Calculated properties

We ran PBEsol on wurtzite AlSb (space group P63mc) (+3% shear strain between [1-100] and [0001]) and found that its frequency of the lowest Γ-point optical mode (negative values denote imaginary frequencies) is 43.85 cm^-1.
We ran PBE on body-centered cubic niobium and found that its D(E) averaged from about 0.2 eV below to about 0.2 eV above EF is 1.480 states/eV per atom and its mean Fermi speed is 5.731 10⁵ m/s.